## Mg-substituted Pbca Hf0.5Zr0.5O2 (antipolar orthorhombic), Mg/(all cations) = 3.12%, compensating O vacancy site fraction = 1.56%, lattice-matched to the polar phase's (111) plane under -3% biaxial strain, own minimum-energy orientation, cation disorder from a single Zr16Hf15MgO63 SQS
HSE06 on r²SCAN+rVV10 geometries results
remark: not checked against measurements
highest occupied electronic level measured from that of the polar Pca2_1 film, with energies lined up at the anions: -0.10 eV
lowest unoccupied level relative to that of the polar Pca21 film, aligned at the anions: 0.10 eV

## amorphous InGaZnO4 of low density (5.53 g/cm³), O atom (bonded to 1 In, 1 Ga and 2 Zn; 3.74 Å from the defect) at interstitial H (charge +1; as a hydroxyl; nearest metals Ga at 2.4 Å, In at 2.7 Å, Ga at 2.8 Å, Zn at 2.9 Å and Ga at 2.9 Å)
r²SCAN results
remark: not checked against measurements; a learned potential made the glass; without the cell's charged background, about 0.2 eV higher per unit of positive charge; with the core hole its sign may differ
initial-state contribution to the O 1s binding energy shift from the average over O atoms in the defect-free film: 0.45 eV
initial-state ΔBE(O 1s) vs. the same atom without the defect: 0.18 eV

## HNMe2 adsorbed on amorphous SiO2 with 4.1 Si-CH3 per nm², molecularly adsorbed at 0.69 per nm²
r²SCAN+rVV10 results
remark: one small patch, and a learned potential made the glass
nearest nonbonded approach of adsorbate N to surface H: 2.54 Å

## single W-for-Ir substitution 2.3 Å under the mixed Al–Ir termination of IrAl(110)
r²SCAN+rVV10 on rescaled rev-vdW-DF2 geometries results
remark: the same calculation in rev-vdW-DF2 missed its lab check on pure metals
W_Ir defect formation energy with chemical potentials from solid W and solid Ir: 3.15 eV
segregation energy relative to the equivalent site 4.4 Å below the surface (negative if this site is favored): -0.12 eV